[AM05] Si₃Ge₂Sn in I-4m2, no. 119: E_form = 0.07 eV atom⁻¹
[HSE06] YbH₄As₂ in I4₁/amd, no. 141: calculated density = 4.344 g/cm³, nearest-neighbor distance averaged over all atoms = 1.737 Å, a-axis length = 6.132 Å, cell length c = 13.29 Å, average distance from the As site to its 2 nearest neighbors = 1.514 Å
[MS-B86bl] NiYGe₂ in Cmcm, no. 63, (010) biaxial strain, ε = +3%: electronic DOS in a window of about ±0.2 eV centered on the Fermi energy = 0.397 states/eV per atom
[PET-OMat-S (machine-learned potential)] Ga₂Mn in P4/mmm, no. 123: G_VRH = 68.43 GPa, Young's modulus (Voigt–Reuss–Hill average) = 167.0 GPa, elastic stiffness c11 = 225.6 GPa, elastic stiffness c12 = -5.19 GPa, elastic stiffness c13 = 45.78 GPa, elastic stiffness c33 = 294.2 GPa